* orthorhombic ordered TiTaSi1.5Ge0.5 [#25]: MACE-MPA-0 (machine-learned potential) heat of formation -0.4 eV per atom
* tetragonal KCuWN2 [#115]: GGA-PBEsol near-Fermi-level density of states (DOS, window half-width ≈ 0.2 eV) 0.586 states/eV per atom